mBEEF predicts that LiYS2 [I41/amd] has a calculated electronic band gap of 2.78 eV.

PET-MAD-S 1.6 (machine-learned potential) gives KAuBr2 [P63/mmc] an elastic modulus C11 of 10.93 GPa, an elastic modulus C12 of 7.07 GPa, an elastic modulus C13 of 11.22 GPa, an elastic modulus C33 of 30.41 GPa and an elastic modulus C44 of -0.53 GPa.

DFT-r2SCAN predicts that Y2In2AlN5 [R-3m] (applied [0001]–[11-20] shear of +4.5%) has a lowest zone-centre optic mode frequency (negative when imaginary) of 74.35 cm^-1, a relative permittivity εr (electronic contribution, averaged over directions) of 7.793 and a directionally averaged long-wavelength refractive index of 2.792.

DFT-r2SCAN gives PtAu3 [P4/mmm] a V/N of 16.9 Å³/atom.

DFT-HSE06 predicts that LaCo2Al [R-3m] (using the LaPd2Al cell parameters) has a calculated electronic band gap of 0.00 eV.

DFT-HSE06 gives InSnSb [P63mc] (-1.2% strain applied along the [0001] axis) a ΔE vs. the undeformed cell of 0.684 meV per atom and a uniaxial stress (tension positive) of -0.551 GPa.

DFT-PBEsol gives Ba4SbCl5 [Immm] a heat of formation of -2.22 eV/atom.

DFT-r2SCAN gives KMnF2Cl2 [P4/mmm] a lowest zone-centre optic mode frequency (negative when imaginary) of 90.68 cm^-1.

DFT-HSE06 predicts that K2RbTlI4 [P2/m] has a calculated smallest direct gap of 4.318 eV.

DFT-r2SCAN predicts that BeCdZn2S4 [Cm] has an electron effective mass m* of 0.22 m_0.

DFT-PBEsol predicts that Li3Sb [Pm-3n] (remark: without LO-TO splitting) has a highest optical phonon frequency at Γ of 490 cm^-1.

DFT-HSE06 gives Ga3AlN3As [P3m1] a lowest zone-centre optic mode frequency (negative when imaginary) of 64.16 cm^-1.

SCAN+rVV10 predicts that ScIn3O6 [P-6m2] has a harmonic mean of the directional hole effective masses of 1.599 m_0.

optB86b-vdW predicts that BeCN2 [I-4m2] has a V/N of 9.5 Å³/atom.

r2SCAN+SOC predicts that Pb4Cd2Se5Te [P-3m1] (+0.75% biaxial strain in the (0001) plane) has a V/N of 28.2 Å³/atom.

DFT-PBEsol gives SrMgAgSn2 [I-4m2] (+3% uniaxial deformation along [001], cell otherwise fixed) a density of electronic states g(E) within roughly 0.2 eV on either side of the Fermi level of 0.229 states/eV per atom, a ΔE vs. the undeformed cell of 6.548 meV per atom and a uniaxial stress (tension positive) of 2.578 GPa.